Simulation summary

CrMo3N4 (P-6m2), neutral antisite Cr on the Mo sublattice (Cr_Mo) (site 2 of 2), calculated in a cell of 32 atoms
functional: DFT (PBE)
remark: doubtful
net spin magnetisation per cell: 0.218 μ_B
maximum spin magnetic moment on a single atom: 0.218 μ_B

Mo4S3Te5 (Cm), Cl atom occupying a S lattice site (Cl_S) (site 3 of 3), 1 out of 6
functional: rVV10
remark: doubtful
net spin magnetisation per cell: 0.244 μ_B
maximum spin magnetic moment on a single atom: 0.057 μ_B

F4MnNi (Cmmm), Cu atom occupying a Ni lattice site (Cu_Ni), 1 out of 4
functional: DFT (PBEsol)
net spin magnetisation per cell: 13 μ_B
maximum spin magnetic moment on a single atom: 3.965 μ_B

LiScBi2O7 (C2), N substituting for O (site 3 of 4), 14.3% N
functional: r2SCAN meta-GGA
net spin magnetisation per cell: 1 μ_B
maximum spin magnetic moment on a single atom: 0.411 μ_B